Compound; Case; Functional; Remark; ⟨d⟩ of the stretching bonds [Å]
alpha-cristobalite SiO₂ (101) surface carrying 4.9 × 10¹⁴ single silanols/cm²; "band of the Si-O stretch of O bonded to Hf and Si (mixed with the Hf-O stretch of O bonded to Hf and Si; one mode per cell) at the reacting site after the step O-HfCl3* + H2S → O-HfCl2(SH)* + HCl (earlier: HfCl4 binds at O-H and loses Cl as HCl), in-plane cell area of 1.6 nm²"; rev-vdW-DF2; the product may have lower forms; 1.629
clean Si(001)-2×1; band of the symmetric N-H stretch of NH2 bonded to Ge (one mode per cell) at the reacting site after the step NH3(g) → NH2* + H* (at neighbouring atoms of two dimers in one row (bare Ge and bare Ge)), 2.4 nm² cell; DFT (PBEsol); the product may have lower forms; 1.025
β-Si₃N₄(0001) surface terminated with 6.0 NH₂ and 6.0 NH per nm²; band of the symmetric N-C stretch of CH3 bonded to N (one mode per cell) at the reacting site after the step N-H* + Mo(NtBu)2(NMe2)2 → N-Mo(NtBu)2(NMe2)* + HNMe2, in-plane cell area of 1.5 nm²; DFT (PBEsol); the product may have lower forms; 1.445
amorphous InGaZnO4 with 6.9 OH per nm²; band of the symmetric C-H stretch of CH3 bonded to Al (one mode per cell) at the reacting site after the step O-H* + O-AlMe2* → (O)2AlMe* + CH4 (earlier: AlMe3 monomer binds at O-H and loses Me as CH4), 1.2 nm² cell; rev-vdW-DF2; "one small patch, and a learned potential made the glass; the product may have lower forms"; 1.103
hydroxylated α-Al2O3(0001), with 15.3 bridging OH per nm²; band of the O-H stretch of OH bonded to two Al (one mode per cell) at the reacting site after the step O-H* + O-Hf(OH)3* → (O)2Hf(OH)2* + H2O (earlier: HfCl4 binds at O-H and loses Cl as HCl, then H2O replaces the grafted group's Cl with OH, releasing HCl (three times)), 1.4 nm² cell; rev-vdW-DF2; the product may have lower forms; 0.973
bare Mo(110); band of the symmetric Mo-Si stretch of SiH bonded to four Mo (one mode per cell) at the reacting site after the step SiH2Cl* → SiH2* + Cl* (earlier: SiH2Cl2 dissociates at its bond to Cl), 1.1 nm² cell; DFT (PBEsol); the product may have lower forms; 2.595